Within DFT (r2SCAN), an O atom (bonded to 1 In and 2 Ga; 3.73 Å from the defect) at interstitial H (charge -1; as a hydroxyl; nearest metals Zn at 2.5 Å, In at 2.6 Å, Zn at 2.6 Å, In at 3.0 Å and Zn at 3.0 Å) in low-density a-InGaZnO4 model with ρ = 4.75 g·cm⁻³ (remark: not checked against measurements; a learned potential made the glass; it may ionize in a larger cell; metals trap two of the electrons, and in HSE06 such forms are almost never as stable as charge +1; without the cell's charged background, about 0.2 eV higher per unit of positive charge; with the core hole its sign may differ) is found to have an initial-state O 1s binding-energy shift (relative to its element's mean in the defect-free film) of 0.34 eV and an initial-state O 1s binding-energy shift (relative to the same atom without the defect) of 0.00 eV.